Calculated properties

DFT-LDA run on TaW5Mo4 (No. 123) (remark: doubtful) finished: DOS near E_F (about ±0.2 eV) = 0.581 states/eV per atom
r2SCAN meta-GGA run on Ge3Si3C2 (Pm), +1.5% biaxial strain in the (001) plane finished: DOS near E_F (about ±0.2 eV) = 0.125 states/eV per atom, energy relative to the unstrained structure = 5.060 meV atom⁻¹, avg. in-plane stress (+ = tension) = 3.374 GPa
optPBE-vdW run on SmPt2Zn2 (P4/mmm) finished: DOS near E_F (about ±0.2 eV) = 3.496 states/eV per atom, spin polarisation in the vicinity of the Fermi level = 90.27 %, largest local spin magnetic moment μ_spin = 5.438 μB
mTASK run on ScP (No. 187), [11-20] axis strained uniaxially by -1.5% finished: DOS near E_F (about ±0.2 eV) = 0.037 states/eV per atom